vdW-DF predicts that Mn$_{4}$Ru$_{2}$SiGe (P$\bar{4}$m2) (remark: doubtful: it includes the strain energy of another functional's geometry) has an E$_{mix}$ (ref. Mn$_{2}$RuSi and Mn$_{2}$RuGe, both F$\bar{4}$3m) of 2.500 meV atom⁻¹.